Crystal	Space group	Functional	Resistivity–mean free path product along the worst axis [×10⁻¹⁶ Ω m²]
Cu3Te4	C2/m	r2SCAN	13.5
Ca₂IrZn₃Ga₄	P4̄m2, #115	r2SCAN	32.2